Simulation summary

At the PBE level, bismuth chromite (R32, rhombohedral) (-3% [0001] uniaxial strain) shows a net magnetic moment of 0.60 μB per atom. Measurements on unstrained BiCrO3 (C2/c) find a saturation moment per atom of 0.01 μB (in a saturating field, approximate weak net moment of antiferromagnet, below 120 K).

According to PBEsol, FeMoPBi (P3m1, trigonal) has a net magnetic moment of 0.34 μB per atom.

According to PBEsol, vanadium(IV) carbide (Fm-3m, cubic) (at the lattice parameters of TaC) has a net magnetic moment of 0.00 μB per atom.

At the LDA level, vanadium oxymonochloride (Pmmn, orthorhombic) shows a net magnetic moment of 0.67 μB per atom.

At the PBE level, cubic triiron tetraoxide (at a pressure of 2 GPa) shows a net magnetic moment of 0.57 μB per atom. Experimentally, Fe3O4 (Fd-3m) at ambient pressure has a saturation moment per atom of 0.6 μB (0 K).

At the PBE+U level, LiCuMnF4 (Imma, orthorhombic) shows a net magnetic moment of 0.71 μB per atom.

At the PBE level, Fe2Co2PtNi7 (Pmm2, orthorhombic) (under biaxial strain of +4.5% in the (001) plane) shows a net magnetic moment of 1.14 μB per atom.

At the AM05 level, RePtSb (F-43m, cubic) shows a net magnetic moment of 0.40 μB per atom.